Simulation summary

compound; space group; method; remark; E_form [eV atom⁻¹]
trigonal Nb₂Co₄Pt₃; #164; SevenNet-l3i5 (machine-learned potential); -; -0.34
cubic UCo₄In; #216; r2SCAN; doubtful; -0.04
orthorhombic InGa₄AlP₆; #25; PET-MAD-S 1.6 (machine-learned potential); -; -0.52
tetragonal TiTaGe; #129; RPA@r2SCAN; -; -0.47